Calculated properties

| crystal | method | remark | adsorption energy referenced to the isolated gas-phase atom (negative if bound) [eV] |
|---|---|---|---|
| single Cu adatom on Cu(111) at −3% biaxial strain | r2SCAN+rVV10 | this method missed its lab check on metal adatoms | -3.185 |
| single adatom of W on the Ru(0001) substrate capped with one pseudomorphic Rh layer | r2SCAN+rVV10 | this method missed its lab check on metal adatoms; the added element's arrangement is assumed | -6.156 |